Calculated properties

Compound	Space group	Functional	Cell volume per atom [Å^3/atom]
BiSbSe2Te	C2/m	PBE+D3(BJ)	29